DFT results

B11 TiAu was studied in r2SCAN+rVV10, where its magnetic moment per atom equals 0.0 μB/atom.
TiGeAs (space group P4/nmm) was studied in r²SCAN, where its magnetic moment per atom equals 0.0 μB/atom.
Hf4 Hg1 Ru1(001) surface (space group P4/mmm) was studied in r2SCAN+rVV10, where its surface energy γ equals 1.8 J/m^2.
Within r²SCAN, Er4Cu(PO3)(C2O4)2(HPO3)3·8H2O (space group P1) is found to have a formation energy of -1.8 eV atom⁻¹.
Within r²SCAN, ZnIrF6 (space group R-3) is found to have a ρ_calc of 6.20 g/cm3, an energy above the lowest-energy combination of other phases of -54 meV per atom and an E_coh of 3.75 eV atom⁻¹.
Ba1 Be2 O3(0001) surface (space group R3) was studied in r2SCAN+rVV10, where its surface energy γ equals 0.3 J/m^2.
KVO2(OH)2 (space group P212121) (compare: mixture) was studied in RPBE against the same mixture, where its energy above the competing-phase mixture (RPBE) equals 28 meV per atom.
Within r2SCAN ΔSCF with a full core hole, F–Si–O–Si(NH)(O)–OCH3 dimers is found to have a N 1s BE shift of -0.67 eV and a ΔE_B(Si 2p) of the right atom of 2.98 eV.
Experimentally, Tl3AsS4 (Pnma) has a band gap of 1.8 eV. Within HSE06, fangite (Tl3AsS4) is found to have a computed minimum direct band gap of 2.22 eV.
Ag5 Ba2 Cs1 Pt1 (space group P-6m2) was studied in r²SCAN, where its mean atomic volume equals 31 Å^3/atom.
Within r²SCAN, In1 S2 Zr1 (space group R-3m) is found to have a magnetic moment per atom of 0.0 μB/atom.
Within r²SCAN, a neutral Ni vacancy in Heusler ScNi2Sn (space group Fm-3m) is found to have a change in total cell magnetization due to one vacancy of 0.00 μ_B.
Within PBEsol, H/OLi-functionalized 3C-SiC(111) (Si face, H:OLi = 2:1, ε = −0.5%) is found to have an energy change upon grafting of -0.597 eV per site.
Ge1 O4 W1 (space group P213) was studied in r²SCAN, where its mean atomic volume equals 16 Å^3/atom.
zircon-type ZrSiO4 was studied in r²SCAN, where its ε_static (point-charge screening) equals 12.4.
Si: silicon with 3 O added, structure beed22 was studied in r²SCAN, where its ΔE vs. initial structure equals -0.59 eV.